DFT (PBEsol) predicts that the Ba-Ca-Au-Ag compound BaCaAu$_{2}$Ag$_{2}$ (C2/m, No. 12) has a theoretical VBM–CBM gap of 0.00 eV.